First-principles data

1T-niobium ditelluride | SCAN | average DOS within approximately ±0.2 eV of the Fermi level: 0.633 states/eV per atom | avg. Fermi velocity v_F: 4.565 10⁵ m/s